Computed values

* Mn at the Σ11 (113)[1-10] symmetric tilt grain boundary in fcc Rh, substituting on the most open Rh site, one solute atom per 0.84 nm²: r2SCAN (remark: this method missed its lab check) E_seg vs. substitutional solute in bulk Rh (E_seg < 0: segregation favored) -0.05 eV
* Si at the Rh/TiN coincidence phase boundary with (111) planes facing each other and N-terminated TiN, areal solute density 1/1.00 nm⁻², commensurate 16:13 surface cells, θ = 13.9°, ε(TiN) = -0.4%, -0.4%: RPBE (remark: not checked against measurements; an idealized interface, with no sites tried inside the TiN) energy change on moving the solute from a substitutional site in bulk Rh to the most stable segregation site -0.21 eV